rubidium cadmium hydride (Rb3CdH5) (space group I4/mcm)
functional: r2SCAN
m_e* in the ab plane: 0.88 m₀
c-axis electron effective mass: 0.50 m₀

ordered AlSeI0.5Cl0.5 (space group Cm)
functional: r2SCAN+rVV10
electron effective mass along b: 0.17 m₀
c-axis electron effective mass: 0.98 m₀

SbHCl6 (space group P-1)
functional: r2SCAN+rVV10
electron effective mass at 12° from [10−1]: 2.2 m₀
electron effective mass at 13° from [1−11]: 5.4 m₀
electron effective mass at 27° from [011]: 7.0 m₀

KGdGe2O6 (space group C2/c)
functional: r2SCAN
m_e* at 5° from c: 0.40 m₀
electron effective mass at 5° from the normal to the bc plane: 0.52 m₀
electron effective mass along b: 0.58 m₀

silver magnesium gallium selenide (AgMgGaSe3) (space group Cm)
functional: r2SCAN+rVV10
electron effective mass along b: 0.12 m₀
m_e* at 24° from c: 0.18 m₀
electron effective mass at 24° from the normal to the bc plane: 0.21 m₀

Cd2GeAs4 (space group Pnma)
functional: r2SCAN
c-axis electron effective mass: 0.10 m₀
electron effective mass along b: 0.18 m₀
electron m* (∥ a): 0.29 m₀

Li2CaAt4 (space group C2/m)
functional: r2SCAN+rVV10
electron effective mass along b: 0.24 m₀
electron effective mass at 4° from [10−1]: 0.47 m₀
electron effective mass at 23° from the normal to the ab plane: 0.58 m₀

potassium lithium vanadium oxide (KLi2VO4) (space group I-42m)
functional: r2SCAN
m_e* in the ab plane: 6.3 m₀
c-axis electron effective mass: 3.8 m₀

hafnium oxide (HfO2) (space group P42/nmc)
functional: r2SCAN
m_e* in the ab plane: 0.87 m₀
c-axis electron effective mass: 1.2 m₀

Ni(OH)Cl (space group R3m)
functional: r2SCAN+U+rVV10
m_e* in the ab plane: 3.5 m₀

chromium chloride (CrCl2) (space group Pnnm)
functional: r2SCAN+U
c-axis electron effective mass: 1.3 m₀
electron m* (∥ a): 7.8 m₀
electron effective mass along b: 9.3 m₀

cesium nickel fluoride (Cs6Ni5F16) (space group Cmce)
functional: r2SCAN+U
electron m* (∥ a): 45 m₀